Simulation summary

At the r2SCAN+D4 level, Cs4CuKO2Se (P4/mmm) shows a formation energy of -1.18 eV/atom.

At the GGA-PBEsol level, Cu2CdSiS4 (Pc) shows a transverse speed of sound in a polycrystal of 2.624 km/s and an elastic Debye temperature of 330.4 K.

At the OFR2 level, CoHfRuSi (F-43m) shows a volume of 13.7 Å³/atom.

According to SevenNet-l3i5 (machine-learned potential), ErI6K2Rb (R3) has a bulk modulus of 6 GPa.

At the PET-OMat-S (machine-learned potential) level, Ni2Si (Pmmn) shows a formation energy of -0.50 eV/atom. Experimentally, Ni2Si (Pnma) has a formation enthalpy of -139 kJ/mol.

According to r2SCAN+D3(BJ)-ATM, O2P (Im-3) has a volume of 14.7 Å³/atom.

At the r²SCAN level, ordered Al0.75In0.25As (P-43m) (at 1.5 GPa) shows a static dielectric constant of 11.0.

At the r²SCAN level, BaCaCu4Si4 (Cmmm) shows a lowest optical phonon at the zone centre (negative if imaginary) of 68.50 cm⁻¹.

According to optB88-vdW, K4CdAs2 (R-3m) has an electron effective mass of 0.22 m_e.

At the r²SCAN level, H6RhY (R-3m) (remark: without LO-TO splitting) shows a highest zone-center phonon of 2069 cm-1.

At the HSE level, Cu3Ge2Ir4 (P-3m1) shows a density of states within about 0.2 eV of the Fermi level of 0.370 states/eV per atom.

At the DD-RSH-CAM level, HfSSe (Pnma) shows a calculated smallest direct gap of 1.548 eV.

At the r²SCAN level, AlGaPSb (R3m) shows a hole mass (harmonic mean over directions) of 0.170 m_e.

At the PET-OMat-S (machine-learned potential) level, Cu2CdSnS2Te2 (Fmm2) shows a shear modulus (Hill average) of 19.64 GPa, a Young's modulus (Hill average) of 52.26 GPa, a Poisson's ratio (Hill average) of 0.330, a longitudinal speed of sound in a polycrystal of 3.794 km/s, a transverse speed of sound in a polycrystal of 1.910 km/s and an elastic Debye temperature of 214.9 K.

According to LDA, Al3As2P (I-4m2) (ε_biax = +1.6% in the (110) plane, all other strains zero) has an energy relative to the unstrained cell of 5.954 meV/atom and a mean in-plane stress, positive in tension of 2.697 GPa.

According to SevenNet-0 (machine-learned potential), Mo2Pd5Ir (Amm2) has a lowest optical phonon at the zone centre (negative if imaginary) of 63.69 cm⁻¹.

At the r²SCAN level, Ba2GeSiN4 (I-4) shows a hole mass (harmonic mean over directions) of 1.030 m_e.

At the vdW-DF-C09 level, LuAl (Pm-3m) shows a formation energy of -0.41 eV/atom.

According to BEEF-vdW, BiLi2LuTe4 (P2/m) has a calculated smallest direct gap of 1.444 eV.

According to PET-OMat-S+D3(BJ) (machine-learned potential), SiBiSe3 (P-31m) has a formation energy of -0.40 eV/atom.

According to HISS, BCaRu2Zn2 (P4/mmm) (remark: without LO-TO splitting) has a highest zone-center phonon of 525 cm-1.

At the r²SCAN level, monoclinic Ga2S3 (Cc) (biaxially strained by +1.2% in the (001) plane) (remark: doubtful: two programs disagree under PBEsol) shows a mean distance to the nearest neighbour of 2.250 Å and a shortest distance from Ga to its first shell of neighbours of 2.206 Å.

According to PET-OMAD-S (machine-learned potential), EuGe2-type BaSi2 (biaxially strained by -0.75% in the (0001) plane) has an energy relative to the unstrained cell of 0.955 meV/atom and a mean in-plane stress, positive in tension of -0.827 GPa.

According to r²SCAN, La2O2Se (I4/mmm) (-0.5% biaxial strain in the (001) plane) has an energy relative to the unstrained cell of 0.674 meV/atom and a mean in-plane stress, positive in tension of -0.916 GPa.

At the r²SCAN level, body-centered cubic Nb (uniaxial ε_[001] = +1.5%, ε_⊥ = 0) shows a mean distance to the nearest neighbour of 2.874 Å, a shortest distance from Nb to its first shell of neighbours of 2.874 Å and a longest distance from Nb to its first shell of neighbours of 2.874 Å.

According to GGA-PBEsol, Au2Hf3 (I4/mmm) has a calculated band gap of 0.00 eV.

According to r²SCAN, Sc2Se2Te (Immm) (at 2 GPa) has a lattice constant a of 3.941 Å, a lattice constant b of 5.335 Å, a lattice constant c of 12.38 Å, a density of 4.792 g/cm³, a mean distance to the nearest neighbour of 2.714 Å and a shortest distance from Sc to its first shell of neighbours of 2.673 Å.

According to LDA, CaCo2Si2 (I4/mmm) (biaxially strained by -1.2% in the (001) plane) has a density of states within about 0.2 eV of the Fermi level of 0.412 states/eV per atom, an energy relative to the unstrained cell of 3.733 meV/atom and a mean in-plane stress, positive in tension of -3.459 GPa.

According to GGA-PBEsol, B2FeNi2Pd (Fmm2) (remark: not the ground state) has a calculated band gap of 0.00 eV.

According to GGA-PBEsol, TiVMoCu (F-43m) (remark: without LO-TO splitting) has a highest zone-center phonon of 256 cm-1.

According to PET-OMat-S (machine-learned potential), Al3Ga3Ni4V2 (I4/mmm) has a volume of 12.8 Å³/atom.

At the LDA level, BiSbTe5 (Cm) shows a volume of 34.4 Å³/atom.